First-principles data

Compound & Theory & Shortest bond from adsorbate C to surface Ir [Å] & Longest C-C bond length within the adsorbate [Å] & Longest C-H bond length within the adsorbate [Å] & C-O bond length within the adsorbate [Å] \\
\hline
CHCC(O)CHC_ads on iridium (211) & rev-vdW-DF2 & 1.94 & 1.51 & 1.10 & 1.22 \\